Computed values

At the PBEsol at r2SCAN's lattice level, Mg substituting for Si adjacent to interstitial O in 4H-silicon carbide (4H polytype, charge state +1, point group Cs) shows a bond length r(O–C) in the defect centre of 1.325 angstrom.